First-principles data

Q: What does HSEsol give for PtNiCu$_2$Al$_6$ (P3m1, No. 156)?
A: The density of states N(E) averaged over approximately E$_F$ ± 0.4 eV is 0.159 states/eV per atom.

Task: estimate the SevenNet-l3i5 (machine-learned potential) result for a neutral N vacancy in Ti2SnN (P63/mmc) (32-atom cell, from the pure elements).
Answer: formation energy E$_f$ 4.01 eV

Task: estimate the PBEsol+SOC result for the (110) surface of BaAg2SiSe2Te2 (Fmm2) (7.3 Å film) (remark: doubtful: it includes the strain energy of another functional's geometry).
Answer: surface energy 0.25 J/m²

Q: What does EAM (force field) give for Ag$_4$Al$_3$ (R3, No. 146)?
A: The volume per atom is 16.7 Å3/atom.

Q: What does GGA-PBEsol give for the (11-20) surface of Sc3S2 (R-3m) (3.6 Å film)?
A: The vacuum work function is 3.18 eV.

Q: What does r2SCAN meta-GGA give for a Zr-for-Ca substitution (18-fold site) in Ca$_3$Au$_9$Sn$_2$ (C2/m, No. 12) (1 of 6 replaced)?
A: The unit cell dimension a is 13.45 Å, the b is 11.54 Å, the length of lattice vector c is 4.012 Å, the average distance from the impurity site to the 18 nearest atoms is 3.492 Å and the lattice volume change on a per-atom basis is -2.837 %.

Q: What does GGA-PBEsol give for a film with its surfaces parallel to the (10$\bar{1}$0) planes of Na$_3$Ba$_3$As$_2$Bi (thickness ≈ 7 Å, indices referred to the ordered cell, Sr substituted for the outermost Ba)?
A: The electron affinity χ is 2.56 eV.

Q: What does GGA-PBEsol give for the (100) surface of BaMn2Ge2 (I4/mmm) (8.1 Å film)?
A: The avg. NN distance r$_{NN}$ is 2.556 Å, the extent of the slab's atomic coordinates along the surface normal is 5.832 Å and the minimum atomic pair distance r$_{min}$ is 2.311 Å.

Q: What does GGA-PBEsol give for a (010)-oriented surface of RuNi$_5$Al$_6$ (Cmmm, No. 65) (6.1 Å thick film)?
A: The density of states N(E) averaged over approximately E$_F$ ± 0.2 eV is 0.504 states/eV per atom.

Q: What does r2SCAN+D3(BJ) give for a Bi-for-Te substitution (site 3 of 3) in ordered InSbSe$_{1.5}$Te$_{1.5}$ (P1, No. 1) (1 of 9 replaced)?
A: The unit cell dimension a is 4.108 Å, the b is 7.187 Å, the length of lattice vector c is 10.17 Å, the average distance from the impurity site to the 3 nearest atoms is 2.972 Å and the lattice volume change on a per-atom basis is 0.244 %.

Task: estimate the MS0 result for a neutral Rh-on-V antisite in V2Rh9Al (P4/mmm) (48-atom cell).
Answer: density of states N(E) averaged over approximately E$_F$ ± 0.4 eV 0.722 states/eV per atom

Q: What does GAM give for a neutral missing O atom (next to 2 Ir and 4 Li) in Li$_3$IrO$_4$ (P$\bar{1}$, No. 2) (32 atoms per supercell)?
A: The M$_{tot}$ per cell is 0.000 μB and the largest local spin magnetic moment μ$_{spin}$ is 1.174 μB.

Task: estimate the GGA-PBEsol result for a neutral native Na interstitial in Na$_4$UO$_5$ (I4/m, No. 87) (40 atoms per supercell).
Answer: M$_{tot}$ per cell 1 μB and largest local spin magnetic moment μ$_{spin}$ 0.211 μB

Q: What does r2SCAN meta-GGA give for Mn$_3$Co$_2$IrSi$_6$ (C2/m, No. 12)?
A: The incompressibility is 256 GPa.

Q: What does r2SCAN meta-GGA give for a neutral Sr antisite on the Ba site (site 1 of 2) in Ba$_2$SrPbSe$_4$ (P2/m, No. 10) (32-atom cell, μ$_i$ = μ$_i$(pure element))?
A: The formation energy E$_f$ is 0.04 eV.

Q: What does HISS give for a (11$\bar{2}$0)-oriented surface of MgLuAlO$_4$ (R3m, No. 160) (8.4 Å thick film)?
A: The theoretical band gap is 5.63 eV.

Task: estimate the HSE06 hybrid DFT result for BaAg$_2$O$_2$ (I4$_1$/amd, No. 141).
Answer: theoretical band gap 3.08 eV

Q: What does GGA-PBEsol give for a (001)-oriented surface of CaInF$_6$ (Fm$\bar{3}$m, No. 225) (4.3 Å thick film)?
A: The theoretical band gap is 0.00 eV.

Task: estimate the r2SCAN meta-GGA result for IrCo$_5$Ni (I4mm, No. 107).
Answer: density of states N(E) averaged over approximately E$_F$ ± 0.2 eV 0.868 states/eV per atom, degree of spin polarisation around E$_F$ -51.36 % and largest local spin magnetic moment μ$_{spin}$ 2.002 μB

Task: estimate the HSE06 hybrid DFT result for a (001)-oriented surface of ordered K$_{0.5}$Li$_{0.5}$CuCl$_2$ (I222, No. 23) (4.0 Å thick film).
Answer: theoretical band gap 4.35 eV

Task: estimate the DFT-LDA result for monoclinic UFe₈Al₄ (C2/m) (remark: doubtful).
Answer: density of states N(E) averaged over approximately E$_F$ ± 0.4 eV 1.219 states/eV per atom, degree of spin polarisation around E$_F$ -16.10 % and largest local spin magnetic moment μ$_{spin}$ 1.609 μB

Q: What does HSE06+D3(BJ) give for a N-for-C substitution in Y$_2$CI$_2$ (R$\bar{3}$m, No. 166) (1 of 7 replaced)?
A: The substitutional energy is -2.32 eV.

Q: What does r2SCAN meta-GGA give for an In-for-Sn substitution in Heusler NbNi$_2$Sn (1 of 8 replaced)?
A: The unit cell dimension a is 6.147 Å, the average distance from the impurity site to the 8 nearest atoms is 2.696 Å and the lattice volume change on a per-atom basis is -0.089 %.

Task: estimate the MACE-MPA-0+D3(BJ) (machine-learned potential) result for a neutral missing La atom in LaBiO$_3$ (P2$_1$/c, No. 14) (40-atom cell, μ$_i$ = μ$_i$(pure element)).
Answer: formation energy E$_f$ 8.26 eV

Task: estimate the HSE06 hybrid DFT result for RaSr3S4 (Cmmm).
Answer: formation energy from the elements -2.25 eV per atom

Task: estimate the DFT-LDA result for a neutral Sn antisite on the Te site (3-fold site) in ordered Sn$_{0.2}$Ge$_{0.8}$Se$_{0.6}$Te$_{0.4}$ (Cm, No. 8) (30 atoms per supercell).
Answer: theoretical largest energy gap near the Fermi level 0.261 eV and theoretical electronic gap between occupied and empty levels 0.000 eV

Task: estimate the r2SCAN+rVV10 result for a (101)-oriented surface of ordered CoGe$_{0.2}$Si$_{0.8}$ (P4/m, No. 83) (9.7 Å thick film).
Answer: surface energy 1.72 J/m²

Task: estimate the HSE06 hybrid DFT result for Zr7SnNb2C4N6 (Cm) (far pair).
Answer: density of states N(E) averaged over approximately E$_F$ ± 0.4 eV 0.231 states/eV per atom

Q: What does GGA-PBEsol give for a (010)-oriented surface of BaZnIn (C2/m, No. 12) (5.0 Å thick film)?
A: The surface energy is 0.62 J/m².

Q: What does BEEF-vdW give for a B-for-Zn substitution in Ba$_2$ZnO$_3$ (C2/c, No. 15) (1 of 4 replaced) (remark: doubtful: it includes the strain energy of another functional's geometry)?
A: The substitutional energy is 0.10 eV.

Q: What does r2SCAN meta-GGA give for a film with its surfaces parallel to the (110) planes of ordered W$_{0.5}$Mo$_{0.5}$Pt$_2$ (around 8 angstroms thick, outermost molybdenum swapped out for iron)?
A: The magnetization M is 0.35 μB per atom.

Q: What does HSE06+D3 give for a two-dimensional crystal of Sb$_2$S$_2$Te (R$\bar{3}$m, No. 166) (1L nanosheet)?
A: The electron affinity χ is 4.69 eV.